First-principles data

cubic Zr3V3C (Fd-3m), niobium dissolved at low concentration by r2SCAN (remark: it replaces V; with a chemical potential of 0.0 eV for the replaced atom) -> solution energy relative to the elemental solute -0.03 eV
Pt2Si (I4/mmm), dilute Fe solute by r2SCAN (remark: it replaces Si; with a chemical potential of -1.88 eV for the replaced atom) -> solution energy relative to the elemental solute -0.08 eV
AlTi7N8 (Fm-3m), dilute Si solute by r2SCAN (remark: it replaces Al; with a chemical potential of -2.23 eV for the replaced atom) -> solution energy relative to the elemental solute 0.40 eV
B82-Zr2Al, copper dissolved at low concentration by r2SCAN (remark: it replaces Al; with a chemical potential of -1.16 eV for the replaced atom) -> solution energy relative to the elemental solute 0.14 eV
orthorhombic BaNi2Ge2 (Pnma), arsenic dissolved at low concentration by r2SCAN (remark: it replaces Ge; with a chemical potential of -0.98 eV for the replaced atom) -> solution energy relative to the elemental solute -1.52 eV
monoclinic Hf2TiN2 (C2/m), silicon dissolved at low concentration by r2SCAN (remark: it replaces N; with a chemical potential of -3.84 eV for the replaced atom) -> solution energy relative to the elemental solute 1.83 eV
hexagonal EuCdPb (P63mc), phosphorus dissolved at low concentration by r2SCAN (remark: it replaces Pb; with a chemical potential of -0.78 eV for the replaced atom) -> solution energy relative to the elemental solute -0.80 eV
fluorite-type PtSn2, tungsten dissolved at low concentration by r2SCAN (remark: it replaces Pt; with a chemical potential of -1.31 eV for the replaced atom) -> solution energy relative to the elemental solute 1.62 eV
orthorhombic Ru5Si3 (Pbam), phosphorus dissolved at low concentration by r2SCAN (remark: it replaces Si; with a chemical potential of -1.32 eV for the replaced atom) -> solution energy relative to the elemental solute -1.55 eV
cubic Ta3Ni20B6 (Fm-3m), zinc dissolved at low concentration by r2SCAN (remark: it replaces Ta; with a chemical potential of -1.67 eV for the replaced atom) -> solution energy relative to the elemental solute -0.56 eV
orthorhombic HfPdSb (Pnma), barium dissolved at low concentration by r2SCAN (remark: it replaces Hf; with a chemical potential of -0.6 eV for the replaced atom) -> solution energy relative to the elemental solute -0.12 eV
hexagonal Sc3CoGa5 (P-62m), gold dissolved at low concentration by r2SCAN (remark: it replaces Co; with a chemical potential of -0.62 eV for the replaced atom) -> solution energy relative to the elemental solute -1.61 eV
Pd3B (Pnma), dilute Ti solute on Pd's site by r2SCAN (remark: with a chemical potential of -0.23 eV for the replaced atom) -> solution energy relative to the elemental solute -1.31 eV
orthorhombic CrNiP (Pnma), antimony dissolved at low concentration by r2SCAN (remark: it replaces P; with a chemical potential of -1.84 eV for the replaced atom) -> solution energy relative to the elemental solute 0.64 eV
Nb5Se4 (I4/m), dilute Al solute by r2SCAN (remark: it replaces Se; with a chemical potential of -1.76 eV for the replaced atom) -> solution energy relative to the elemental solute -0.03 eV
FeB-type hafnium monosilicide, dilute B-for-Si substitution by r2SCAN (remark: with a chemical potential of -0.93 eV for the replaced atom) -> solution energy relative to the elemental solute -0.26 eV
L10 MnIr (P4/mmm), dilute Sc solute by r2SCAN (remark: it replaces Mn; with a chemical potential of -0.91 eV for the replaced atom) -> solution energy relative to the elemental solute -1.26 eV
hcp hafnium, manganese dissolved at low concentration by r2SCAN (remark: it replaces Hf) -> solution energy relative to the elemental solute 0.31 eV, solution energy at the solubility limit 0.60 eV, volume change -6.4 Å³ per solute atom, magnetic moment of the solute atom 4.1 μB
tetragonal ZrSnTe (P4/nmm), aluminum dissolved at low concentration by r2SCAN (remark: it replaces Sn; with a chemical potential of -0.2 eV for the replaced atom) -> solution energy relative to the elemental solute -0.47 eV
ω-tungsten diboride, dilute vanadium-for-W substitution by r2SCAN (remark: with a chemical potential of -0.51 eV for the replaced atom) -> solution energy relative to the elemental solute -1.84 eV
tetragonal Nb3Si2 (P4/mbm), phosphorus dissolved at low concentration by r2SCAN (remark: it replaces Si; with a chemical potential of -0.3 eV for the replaced atom) -> solution energy relative to the elemental solute -0.53 eV
orthorhombic ErPdAs (Pnma), sulfur dissolved at low concentration by r2SCAN (remark: it replaces As; with a chemical potential of -0.84 eV for the replaced atom) -> solution energy relative to the elemental solute -0.69 eV
PdTe2 (P-3m1), dilute Mn solute by r²SCAN+rVV10 (remark: it replaces Pd; with a chemical potential of -1.05 eV for the replaced atom) -> solution energy relative to the elemental solute -0.98 eV
tetragonal CaIrZn3 (P4/nmm), manganese dissolved at low concentration by r2SCAN (remark: it replaces Zn; with a chemical potential of -0.19 eV for the replaced atom) -> solution energy relative to the elemental solute 0.37 eV
HoMn4Al8 (I4/mmm), dilute Te solute by r2SCAN (remark: it replaces Al; with a chemical potential of -0.23 eV for the replaced atom) -> solution energy relative to the elemental solute 1.07 eV
orthorhombic MnB4 (manganese tetraboride) (Pnnm), tellurium dissolved at low concentration by r2SCAN (remark: it replaces B; with a chemical potential of -0.09 eV for the replaced atom) -> solution energy relative to the elemental solute 8.83 eV
C40 vanadium disilicide (P6422), arsenic dissolved at low concentration by r2SCAN (remark: it replaces Si; with a chemical potential of -0.29 eV for the replaced atom) -> solution energy relative to the elemental solute 0.36 eV
1T-vanadium disulfide (P-3m1), silicon dissolved at low concentration by r²SCAN+rVV10 (remark: it replaces V; with a chemical potential of -3.08 eV for the replaced atom) -> solution energy relative to the elemental solute -1.81 eV
orthorhombic ZrPtSi (Pnma), antimony dissolved at low concentration by r2SCAN (remark: it replaces Si; with a chemical potential of -1.29 eV for the replaced atom) -> solution energy relative to the elemental solute 0.31 eV
W2C (Pbcn), dilute Mg solute on W's site by r2SCAN (remark: with a chemical potential of 0.0 eV for the replaced atom) -> solution energy relative to the elemental solute 0.20 eV
cubic Ti3NbN4 (Pm-3m), strontium dissolved at low concentration by r2SCAN (remark: it replaces Ti; with a chemical potential of -2.86 eV for the replaced atom) -> solution energy relative to the elemental solute 1.29 eV
orthorhombic ordered TiGe1.5Si0.5 (C2221), phosphorus dissolved at low concentration by r2SCAN (remark: it replaces Si; with a chemical potential of -0.27 eV for the replaced atom) -> solution energy relative to the elemental solute -0.71 eV